Simulation summary

r²SCAN gives the neodymium indium selenide Nd4InSe3 (I4/mmm) a formation energy of -1.76 eV/atom.

r2SCAN+rVV10 predicts that Ge3AsTe4 (Imm2) has a volume of 26.1 Å³/atom.